Computed values

SiOCH model surface of methylated a-SiO2 (2.8 Si-CH3/nm², 1.4 OH/nm²), bis(cyclopentadienyl)ruthenium adsorbed, in-plane cell area 1.45 nm² by r2SCAN+rVV10 (remark: one patch of a glass that a learned potential made; the slab may have a lower form) => shift in the slab cell's dipole moment caused by adsorption (positive end towards vacuum counted as positive) 0.13 e Å, ZPE correction to the adsorption energy 0.04 eV, entropy change upon adsorption within the harmonic approximation, T = 250 °C, p = 1 bar -164 J/(mol K)